{"compound": "cyclo[CCCH2CH2CCHCH2CH]* on Ir(111)", "method": "r2SCAN+rVV10//rev-vdW-DF2", "remark": "the same calculation in rev-vdW-DF2 missed its lab check", "formation energy relative to CH4(g) and H2(g) [eV]": 7.27}
{"compound": "RuCl(CO)* on mixed Ru/Si-terminated RuSi(110) (CsCl structure)", "method": "optB88-vdW//rev-vdW-DF2", "remark": "the same calculation in rev-vdW-DF2 missed its lab check", "formation energy (reference states: Ru(s), CH4(g), H2O(g), HCl(g), H2(g)) [eV]": 0.82}
{"compound": "Si* on Ru(0001) with 11.8 pre-adsorbed F* per nm²", "system": "supercell area of 1.02 nm²", "method": "RPBE//rev-vdW-DF2", "remark": "the same calculation in rev-vdW-DF2 missed its lab check on clean surfaces", "formation energy relative to SiH4(g) and H2(g) [eV]": 0.23, "shift in adsorption energy vs. the clean surface (positive if weaker) [eV]": 1.08}
{"compound": "Si-terminated TiSi(210) slab with SiBr3 adsorbed (bulk axes b < c < a)", "method": "rev-vdW-DF2", "remark": "this method missed its lab check; some starts fell apart, so it may be short-lived", "formation energy E_f with respect to gaseous HBr, SiH4 and H2 [eV]": -4.25}
{"compound": "Mo(CCHCHCHCH)(CH2CHCH2)(CO)2 (with cyclic CCHCHCHCH) adsorbed on the Mo(321) slab", "method": "r2SCAN+rVV10//rev-vdW-DF2", "remark": "the same calculation in rev-vdW-DF2 missed its lab check", "formation energy referenced to solid Mo and gas-phase CH4, H2O and H2 [eV]": 7.52}
{"compound": "SiH2F on Rh(211)", "method": "optB88-vdW//rev-vdW-DF2", "remark": "the same calculation in rev-vdW-DF2 missed its lab check; a bond is so stretched that an adsorbate may be little more than its pieces; some starts fell apart, so it may be short-lived", "formation energy E_f with respect to gaseous HF, SiH4 and H2 [eV]": -3.00}
{"compound": "cyclo-C(CCH)CHCHCHCH adsorption structure on IrAl(110) with Al/Ir surface termination", "method": "optB88-vdW//rev-vdW-DF2", "remark": "the same calculation in rev-vdW-DF2 missed its lab check", "formation energy relative to CH4(g) and H2(g) [eV]": 7.86}
{"compound": "NiCp adsorbed on Si-terminated NiSi2(111)", "method": "rev-vdW-DF2", "remark": "this method missed its lab check", "formation energy referenced to solid Ni and gas-phase CH4 and H2 [eV]": 4.63}
{"compound": "N2 as a molecular interstitial in an amorphous oxide with cation composition In:Ga = 3:1", "system": "void-adjacent site where it sits as molecular N2 in charge state 0, one N bonded to In at 2.41 Å and the other to no metal, EF at the CBM, relative to N2 gas", "method": "DD-PBE0", "remark": "a learned potential made the glass; not checked against measurements; without dispersion; one site in one model", "defect formation energy, q = 0 [eV]": 1.84}
{"compound": "Ta(CH3O)3N adsorbed on N-terminated ε-TaN(10-11)", "method": "rev-vdW-DF2", "remark": "this method missed its lab check", "formation energy (reference states: Ta(s), CH4(g), H2O(g), NH3(g), H2(g)) [eV]": -3.38}
{"compound": "one added water molecule (whole or as two hydroxyls) in amorphous In-Ga oxide (In:Ga = 1:1)", "system": "at a site beside a void where it rests at charge 0 as two hydroxyls, with O bonded to In at 2.12 Å, In at 2.17 Å, and O bonded to Ga at 1.99 Å, Ga at 2.09 Å, In at 2.27 Å, Fermi level at the conduction band minimum, against water vapour", "method": "r2SCAN", "remark": "a learned potential made the glass; not checked against measurements, and a related check on crystals missed; without dispersion; one site in one model; includes a lasting rearrangement of the glass", "defect formation energy, q = 0 [eV]": -0.94}
{"compound": "CH3CH2CH2C adspecies on the Al termination of RuAl(100)", "method": "RPBE//rev-vdW-DF2", "remark": "the same calculation in rev-vdW-DF2 missed its lab check", "formation energy relative to CH4(g) and H2(g) [eV]": 4.90}
{"compound": "atomic H adsorbed on Si-terminated ZrSi2(021) (axes c < a < b)", "method": "optB88-vdW//rev-vdW-DF2", "remark": "the same calculation in rev-vdW-DF2 missed its lab check", "formation energy relative to H2(g) [eV]": -0.54}
{"compound": "adsorbed MoNBr on β-phase Mo2N(001) with a mixed Mo–N termination", "method": "RPBE//rev-vdW-DF2", "remark": "the same calculation in rev-vdW-DF2 missed its lab check", "formation energy referenced to solid Mo and gas-phase HBr, NH3 and H2 [eV]": -0.63}
{"compound": "tantalum vacancy in amorphous Ta2N", "system": "unweighted average over sites", "method": "RPBE on r2SCAN geometries", "remark": "not checked against measurements; a learned potential made the glass; sites were chosen for an easy hop of the host's atom", "vacancy formation energy relative to bulk Ta [eV]": 1.93}
{"compound": "interstitial oxygen in amorphous indium zinc oxide (In:Zn = 1:3)", "system": "at a site where it rests at charge 0 as a peroxide ion, with O bonded to Zn at 1.95 Å, In at 2.21 Å, and O bonded to Zn at 1.95 Å, Zn at 2.06 Å, Fermi level at the conduction band minimum, against ½O2", "method": "r2SCAN", "remark": "a learned potential made the glass; not checked against measurements, and a related check on crystals missed; one site in one model", "defect formation energy, q = 0 [eV]": 0.40}
{"compound": "interstitial O in amorphous In2O3", "system": "at a site where it rests at charge 0 as a peroxide ion, with O bonded to In at 2.17 Å, In at 2.46 Å, In at 2.46 Å, and O bonded to In at 2.12 Å, In at 2.22 Å, Fermi level at the conduction band minimum, against ½O2", "method": "HSE06 (relaxed in HSE06)", "remark": "a learned potential made the glass; not checked against measurements, and a related check on crystals missed; one site in one model; includes a lasting rearrangement of the glass", "defect formation energy, q = 0 [eV]": 0.87, "defect formation energy, q = -1 [eV]": 0.95, "defect formation energy, q = -2 [eV]": 0.12}
{"compound": "interstitial oxygen in amorphous indium gallium zinc oxide (In:Ga:Zn = 1:1:2)", "system": "at a site where it rests at charge 0 as a peroxide ion, with O bonded to Ga at 2.13 Å, Zn at 2.16 Å, In at 2.22 Å, and O bonded to Ga at 1.91 Å, Zn at 2.10 Å, Zn at 2.11 Å, Fermi level at the conduction band minimum, against ½O2", "method": "DD-PBE0", "remark": "a learned potential made the glass; not checked against measurements, and a related check on crystals missed; a single hole may be bound too weakly; one site in one model", "defect formation energy, q = -1 [eV]": 0.17}
{"compound": "CH3CCH2 on Si-terminated tetragonal WSi2(112)", "method": "RPBE//rev-vdW-DF2", "remark": "the same calculation in rev-vdW-DF2 missed its lab check", "formation energy relative to CH4(g) and H2(g) [eV]": 2.86}
{"compound": "CN adsorbed on Ni-terminated δ-Ni2Si(100) (axes b < a < c)", "method": "optB88-vdW//rev-vdW-DF2", "remark": "the same calculation in rev-vdW-DF2 missed its lab check", "formation energy E_f with respect to gaseous CH4, NH3 and H2 [eV]": 1.88}
{"compound": "Ni(CO)3 adsorbed on Al/Ni-terminated NiAl(110)", "method": "r2SCAN+rVV10//rev-vdW-DF2", "remark": "the same calculation in rev-vdW-DF2 missed its lab check", "formation energy referenced to solid Ni and gas-phase CH4, H2O and H2 [eV]": 5.15}
{"compound": "CH2C(CH)OH adsorbed on Ni(111)", "method": "r2SCAN+rVV10//rev-vdW-DF2", "remark": "the same calculation in rev-vdW-DF2 missed its lab check", "formation energy E_f with respect to gaseous CH4, H2O and H2 [eV]": 3.28}
{"compound": "CCC adspecies on the Al termination of Al3Ta(110)", "method": "RPBE//rev-vdW-DF2", "remark": "the same calculation in rev-vdW-DF2 missed its lab check", "formation energy relative to CH4(g) and H2(g) [eV]": 5.29}
{"compound": "nitrogen substituting for oxygen in amorphous InGaZnO4 with a low density of 5.53 g/cm³", "system": "O site, original bond lengths 1.90 Å (Ga) and 2.25, 2.25, 2.32 Å (In), Fermi energy at the CBM, relative to ½N2 and ½O2", "method": "DD-PBE0", "remark": "a learned potential made the glass; not checked against measurements, and a related check on crystals missed; one site in one model", "defect formation energy, q = +1 [eV]": 5.99, "defect formation energy, q = -1 [eV]": 3.56}